DFT results

With RPBE on rescaled r2SCAN geometries, we obtain for an unsupported Ø 0.87 nm nanowire with [100] axial orientation, made of Ag (Fm-3m) (14 atoms per repeat, 300 K, current along the wire) (remark: not checked against measurements) a ballistic conductance of 6.92 G₀, a ballistic electrical conductance divided by cross-section area of 0.864 ×10¹⁵ S/m², a ballistic conductance per area normalized to the bulk value of 1.05 and a conductivity relative to bulk at the same constant relaxation time of 0.777.
Calculations on a free-standing 0.45 nm diameter [10-10] nanowire of NbSi2 (P6222) (9 atoms per repeat, as Nb3Si6, 300 K, current along the wire) with PBEsol on rescaled r2SCAN geometries (remark: not checked against measurements; partly reconstructed from the ideal cut; very sensitive to the Fermi level) yield a ballistic-limit conductance (chemical potential shift Δμ = -0.2 eV) of 1.87 G₀, a ballistic-limit conductance (chemical potential shift Δμ = -0.1 eV) of 2.31 G₀, a ballistic-limit conductance (chemical potential shift Δμ = +0.1 eV) of 1.21 G₀ and a ballistic-limit conductance (chemical potential shift Δμ = +0.2 eV) of 2.01 G₀.
Calculations on a free-standing 0.8 nm diameter [110] nanowire of W (Im-3m) (14 atoms per repeat, 300 K, current along the wire) with RPBE on rescaled r2SCAN geometries (remark: not checked against measurements; functionals differ widely on its moments; the k-mesh may miscount a channel) yield a ballistic-limit conductance (chemical potential shift Δμ = -0.2 eV) of 8.03 G₀, a ballistic-limit conductance (chemical potential shift Δμ = -0.1 eV) of 6.75 G₀, a ballistic-limit conductance (chemical potential shift Δμ = +0.1 eV) of 5.24 G₀ and a ballistic-limit conductance (chemical potential shift Δμ = +0.2 eV) of 6.19 G₀.
With RPBE on rescaled r2SCAN geometries, we obtain for a free-standing 0.77 nm diameter [110] nanowire of TaP (I41md) (14 atoms per repeat, as Ta7P7, 300 K, current along the wire) (remark: not checked against measurements; partly reconstructed from the ideal cut) a ballistic conductance of 2.45 G₀, a ballistic electrical conductance divided by cross-section area of 0.399 ×10¹⁵ S/m², a ballistic conductance per area normalized to the bulk value of 7.48 and a conductivity relative to bulk at the same constant relaxation time of 4.57.
Calculations on a free-standing 0.75 nm diameter [111] nanowire of Ta (Im-3m) (7 atoms per repeat, 300 K, current along the wire) with RPBE on rescaled r2SCAN geometries (remark: not checked against measurements; functionals differ widely on its moments) yield a ballistic-limit conductance (chemical potential shift Δμ = -0.2 eV) of 4.12 G₀, a ballistic-limit conductance (chemical potential shift Δμ = -0.1 eV) of 6.34 G₀, a ballistic-limit conductance (chemical potential shift Δμ = +0.1 eV) of 9.01 G₀ and a ballistic-limit conductance (chemical potential shift Δμ = +0.2 eV) of 10.9 G₀.
With RPBE on rescaled r2SCAN geometries, we obtain for an unsupported Ø 0.49 nm nanowire with [110] axial orientation, made of intermetallic RuAl (Pm-3m) (6 atoms per repeat, as Al3Ru3, 300 K, current along the wire) (remark: not checked against measurements; partly reconstructed from the ideal cut; functionals differ widely on its moments; its moments gain little, and may vanish with more k-points; another spin state competes) a ballistic conductance of 1.15 G₀, a ballistic electrical conductance divided by cross-section area of 0.461 ×10¹⁵ S/m², a ballistic conductance per area normalized to the bulk value of 0.348, a conductivity relative to bulk at the same constant relaxation time of 0.203 and a majority-spin fraction of the ballistic conductance of 55 %.
With RPBE on rescaled r2SCAN geometries, we obtain for an unsupported Ø 1.21 nm nanowire with [2-1-10] axial orientation, made of WC (tungsten carbide) (P-6m2) (32 atoms per repeat, as W16C16, 300 K, current along the wire) (remark: not checked against measurements; functionals differ widely on its moments; its moments gain little, and may vanish with more k-points) a ballistic-limit conductance (chemical potential shift Δμ = -0.2 eV) of 6.16 G₀, a ballistic-limit conductance (chemical potential shift Δμ = -0.1 eV) of 6.66 G₀, a ballistic-limit conductance (chemical potential shift Δμ = +0.1 eV) of 8.02 G₀ and a ballistic-limit conductance (chemical potential shift Δμ = +0.2 eV) of 7.21 G₀.
With RPBE on rescaled PBEsol geometries, we obtain for a free-standing 1.27 nm diameter [100] nanowire of CoAl (Pm-3m) (32 atoms per repeat, as Al16Co16, 300 K, current along the wire) (remark: not checked against measurements) a ballistic conductance of 9.83 G₀, a ballistic electrical conductance divided by cross-section area of 0.577 ×10¹⁵ S/m², a ballistic conductance per area normalized to the bulk value of 1.23, a conductivity relative to bulk at the same constant relaxation time of 0.875 and a majority-spin fraction of the ballistic conductance of 54 %.
Calculations on a free-standing 0.95 nm diameter [110] nanowire of PtAl (P213) (34 atoms per repeat, as Al17Pt17, 300 K, current along the wire) with PBEsol on rescaled r2SCAN geometries (remark: not checked against measurements; partly reconstructed from the ideal cut; very sensitive to the Fermi level) yield a ballistic conductance of 1.46 G₀, a ballistic electrical conductance divided by cross-section area of 0.159 ×10¹⁵ S/m², a ballistic conductance per area normalized to the bulk value of 0.787 and a conductivity relative to bulk at the same constant relaxation time of 0.604.
With r²SCAN, we obtain for an unsupported Ø 1.15 nm nanowire with [110] axial orientation, made of Cu (Fm-3m) (23 atoms per repeat, 300 K, current along the wire) (remark: not checked against measurements) a ballistic-limit conductance (chemical potential shift Δμ = -0.2 eV) of 15.7 G₀, a ballistic-limit conductance (chemical potential shift Δμ = -0.1 eV) of 14.3 G₀, a ballistic-limit conductance (chemical potential shift Δμ = +0.1 eV) of 16.1 G₀ and a ballistic-limit conductance (chemical potential shift Δμ = +0.2 eV) of 15.2 G₀.
With PBEsol on rescaled r2SCAN geometries, we obtain for an unsupported Ø 0.44 nm nanowire with [001] axial orientation, made of PtSi (platinum silicide) (Pnma) (6 atoms per repeat, as Pt3Si3, 300 K, current along the wire) (remark: not checked against measurements; partly reconstructed from the ideal cut; gapped, so only thermal carriers conduct and the value is very unsure) a ballistic conductance of 0.0004 G₀, a ballistic electrical conductance divided by cross-section area of 0.0002 ×10¹⁵ S/m², a ballistic conductance per area normalized to the bulk value of 0.0005 and a conductivity relative to bulk at the same constant relaxation time of 0.0001.
With PBEsol + non-self-consistent spin-orbit coupling on rescaled r2SCAN geometries, we obtain for an unsupported Ø 1.73 nm nanowire with [111] axial orientation, made of Nb (Im-3m) (37 atoms per repeat, 300 K, current along the wire) (remark: not checked against measurements; functionals differ widely on its moments; its moments gain little, and may vanish with more k-points; the k-mesh may miscount a channel) a ballistic conductance of 24.9 G₀, a ballistic electrical conductance divided by cross-section area of 0.839 ×10¹⁵ S/m², a ballistic conductance per area normalized to the bulk value of 0.437 and a conductivity relative to bulk at the same constant relaxation time of 0.239.
Calculations on a free-standing 1.52 nm diameter [110] nanowire of RhAl (Pm-3m) (58 atoms per repeat, as Al29Rh29, 300 K, current along the wire) with r²SCAN (remark: not checked against measurements; magnetic here, unlike the bulk, perhaps spuriously; its moments gain little, and may vanish with more k-points; the k-mesh may miscount a channel) yield a ballistic-limit conductance (chemical potential shift Δμ = -0.2 eV) of 7.10 G₀, a ballistic-limit conductance (chemical potential shift Δμ = -0.1 eV) of 9.39 G₀, a ballistic-limit conductance (chemical potential shift Δμ = +0.1 eV) of 8.10 G₀ and a ballistic-limit conductance (chemical potential shift Δμ = +0.2 eV) of 9.58 G₀.
Calculations on an unsupported Ø 1.28 nm nanowire with [010] axial orientation, made of NiSi (nickel silicide) (Pnma) (36 atoms per repeat, as Ni18Si18, 300 K, current along the wire) with RPBE on rescaled r2SCAN geometries (remark: not checked against measurements) yield a ballistic conductance of 8.32 G₀, a ballistic electrical conductance divided by cross-section area of 0.487 ×10¹⁵ S/m², a ballistic conductance per area normalized to the bulk value of 0.865 and a conductivity relative to bulk at the same constant relaxation time of 0.498.
Calculations on a free-standing 1.65 nm diameter [100] nanowire of MoSi2 (I4/mmm) (51 atoms per repeat, as Mo17Si34, 300 K, current along the wire) with PBEsol on rescaled r2SCAN geometries (remark: not checked against measurements; functionals differ widely on its moments; its moments gain little, and may vanish with more k-points; the k-mesh may miscount a channel) yield a ballistic conductance of 8.88 G₀, a ballistic electrical conductance divided by cross-section area of 0.325 ×10¹⁵ S/m², a ballistic conductance per area normalized to the bulk value of 2.76 and a conductivity relative to bulk at the same constant relaxation time of 1.20.
Calculations on an unsupported Ø 0.99 nm nanowire with [111] axial orientation, made of Au (Fm-3m) (31 atoms per repeat, 300 K, current along the wire) with RPBE on rescaled r2SCAN geometries (remark: not checked against measurements) yield a ballistic conductance of 7.56 G₀, a ballistic electrical conductance divided by cross-section area of 0.742 ×10¹⁵ S/m², a ballistic conductance per area normalized to the bulk value of 0.908 and a conductivity relative to bulk at the same constant relaxation time of 0.536.